Calculated properties

LDA run on t-HfO2:Y (P42/nmc) with 6.25% Y on the cation sublattice and 1.56% charge-compensating V_O on the O sublattice, -2% biaxial strain relative to the polar phase's (111) plane, lowest-energy orientation for this phase, one Hf30Y2O63 SQS cell (remark: the same calculation in r2SCAN+rVV10 missed its lab check; the tetragonal cell is distorted, and is tetragonal only on average) finished: energy relative to the polar orthorhombic Pca2_1 film = 9.0 meV per formula unit